Calculated properties

* Ba2CaHf2ZrO9 [Amm2]: DFT-PBEsol V/N 14.2 Å^3/atom
* TiPdSi₂ [#26], (010) slab, t_film = 9.5 Å: DFT-PBEsol work function φ 4.71 eV
* NbW₂Mo₂ [#42], (010) slab, t_film = 9.0 Å: AM05 computed energy gap 0.00 eV
* Ge3Si3C2 [P3m1]: r2SCAN+D3(BJ) average DOS within approximately ±0.4 eV of the Fermi level 0.237 states/eV per atom
* bismuth tribromide [#12]: r2SCAN+D3(BJ) unit-cell parameter a 7.160 angstrom, b-axis lattice constant 12.40 angstrom, unit-cell edge length c 6.853 angstrom
* BiSbTe3 [R3m]: r2SCAN+rVV10 (remark: doubtful: it includes the strain energy of another functional's geometry) formation energy from the elements -0.19 eV/atom
* YCuOTe [#156]: PBE+U average DOS within approximately ±0.2 eV of the Fermi level 0.149 states/eV per atom
* Zr₃C [#182]: MACE-MPA-0 (machine-learned potential) G_Hill 39.29 GPa, Hill Young's modulus EH 105.5 GPa, C11 160.2 GPa, C12 88.13 GPa, C13 77.96 GPa, C33 202.2 GPa